{"formula": "4H-SiC", "sg": "P63mc", "case": "vacancy of C, 4H polytype, charge -1, spin 1/2, on the quasi-cubic site of C, about Cs symmetry, nucleus: Si with 3 C at 1.88 to 1.93 Å, with the most spin, mean of 2 alike", "xc": "PBEsol on HSE06 geometries", "N↑ − N↓ in the atom's Voronoi cell [electrons]": 0.209}
{"formula": "Si", "case": "Rh_Si, charge 0, spin 1/2, about C3v symmetry, nucleus: Si with 1 Rh at 2.34 Å and 3 Si at 2.34 Å, with the most spin", "xc": "PBEsol on HSE06 geometries", "remark": "sensitive to the k-mesh", "N↑ − N↓ in the atom's Voronoi cell [electrons]": 0.172}
{"formula": "monoclinic HfO2", "case": "Ti_Hf, charge -2, spin 1, about C1 symmetry, nucleus: Hf with 7 O at 1.97 to 2.29 Å, 3.92 Å from the atom with the most spin", "xc": "r2SCAN on HSE06 geometries", "N↑ − N↓ in the atom's Voronoi cell [electrons]": 0.012}
{"formula": "beta-Si3N4", "case": "O_N–Va_N, charge +1, spin 1/2, on the N site with 3 Si at a mean 1.73 Å and the N site with 3 Si at a mean 1.74 Å, about Cs symmetry, nucleus: Si with 3 N at 1.71 Å, 2.51 Å from the atom with the most spin", "xc": "r2SCAN on HSE06 geometries", "remark": "this charge is never the stable one", "N↑ − N↓ in the atom's Voronoi cell [electrons]": 0.218}
{"formula": "alpha-quartz SiO2", "sg": "P3221", "case": "Ir on Si's site, charge -3, spin 1, about C1 symmetry, nucleus: Si with 4 O at 1.56 to 1.65 Å, 3.36 Å from the atom with the most spin", "xc": "r2SCAN on HSE06 geometries", "remark": "the ground state is unsure", "N↑ − N↓ in the atom's Voronoi cell [electrons]": 0.012}